DFT results

* rhombohedral Be1 I12 Y6 [R-3, No. 148]: DFT-PBEsol energy of formation -1.20 eV per atom